First-principles data

At the r2SCAN level, SrMg11Ag in C2/m shows a spectral extent of optical hyperbolicity of 0.00 eV and a ⟨ε_2^inter⟩ (800–2500 nm) of 55.

According to r2SCAN, SrGeN in P4/nmm has a spectral extent of optical hyperbolicity of 1.86 eV and a ⟨ε_2^inter⟩ (800–2500 nm) of 3.6.

According to r2SCAN, Sc2PdGa8 in P4/mmm has a spectral extent of optical hyperbolicity of 0.00 eV and a ⟨ε_2^inter⟩ (800–2500 nm) of 39.

At the r2SCAN level, CaMg4Cu2 in #136 shows a spectral extent of optical hyperbolicity of 0.00 eV and a ⟨ε_2^inter⟩ (800–2500 nm) of 50.

At the r2SCAN+U level, Sr2FeO4 in #139 shows a spectral extent of optical hyperbolicity of 0.95 eV and a ⟨ε_2^inter⟩ (800–2500 nm) of 1.6.

According to r2SCAN, In4Ga4Sn in #139 has a spectral extent of optical hyperbolicity of 0.00 eV and a ⟨ε_2^inter⟩ (800–2500 nm) of 53.

According to r2SCAN, Zn3Al9S16 in #160 has a spectral extent of optical hyperbolicity of 0.00 eV and a ⟨ε_2^inter⟩ (800–2500 nm) of 1.6.

According to r2SCAN, ScTaPd14 in #123 has a spectral extent of optical hyperbolicity of 0.00 eV and a ⟨ε_2^inter⟩ (800–2500 nm) of 39.

At the r2SCAN level, LaAg2Al in #194 shows a spectral extent of optical hyperbolicity of 0.00 eV and a ⟨ε_2^inter⟩ (800–2500 nm) of 25.

At the r2SCAN level, YbMg2Cu9 in #194 shows a spectral extent of optical hyperbolicity of 0.00 eV and a ⟨ε_2^inter⟩ (800–2500 nm) of 55.

According to r2SCAN, Ti2AuAl in #123 has a spectral extent of optical hyperbolicity of 0.00 eV and a ⟨ε_2^inter⟩ (800–2500 nm) of 29.

According to r2SCAN, AgAu7In2Bi2 in #12 has a spectral extent of optical hyperbolicity of 0.00 eV and a ⟨ε_2^inter⟩ (800–2500 nm) of 65.

At the r2SCAN level, PdAu2Sn4 in #166 shows a spectral extent of optical hyperbolicity of 0.00 eV and a ⟨ε_2^inter⟩ (800–2500 nm) of 47.

According to r2SCAN, LaAuInGa2 in #44 has a spectral extent of optical hyperbolicity of 0.00 eV and a ⟨ε_2^inter⟩ (800–2500 nm) of 40.

According to r2SCAN, Ba2Zn6Si3 in #189 has a spectral extent of optical hyperbolicity of 0.13 eV and a ⟨ε_2^inter⟩ (800–2500 nm) of 15.

At the r2SCAN level, La2PdZn4Ga3 in #115 shows a spectral extent of optical hyperbolicity of 0.00 eV and a ⟨ε_2^inter⟩ (800–2500 nm) of 38.

At the r2SCAN level, ScZr2Pd in I4/mmm shows a spectral extent of optical hyperbolicity of 0.00 eV and a ⟨ε_2^inter⟩ (800–2500 nm) of 44.

At the r2SCAN level, Y3Ag in #123 shows a spectral extent of optical hyperbolicity of 0.00 eV and a ⟨ε_2^inter⟩ (800–2500 nm) of 26.

According to r2SCAN, Mg2Cu3Ga4 in #69 has a spectral extent of optical hyperbolicity of 0.00 eV and a ⟨ε_2^inter⟩ (800–2500 nm) of 54.

According to r2SCAN, Mg3Ag12In in #123 has a spectral extent of optical hyperbolicity of 0.00 eV and a ⟨ε_2^inter⟩ (800–2500 nm) of 14.

At the r2SCAN level, DyNiC2 in Amm2 shows a spectral extent of optical hyperbolicity of 0.64 eV and a ⟨ε_2^inter⟩ (800–2500 nm) of 6.2.

According to r2SCAN, Ca3Pd9GeB2 in #164 has a spectral extent of optical hyperbolicity of 0.00 eV and a ⟨ε_2^inter⟩ (800–2500 nm) of 31.

According to r2SCAN, ScPdGa in #194 has a spectral extent of optical hyperbolicity of 0.00 eV and a ⟨ε_2^inter⟩ (800–2500 nm) of 22.

According to r2SCAN, Ag5Zn5Ga2 in #12 has a spectral extent of optical hyperbolicity of 0.00 eV and a ⟨ε_2^inter⟩ (800–2500 nm) of 57.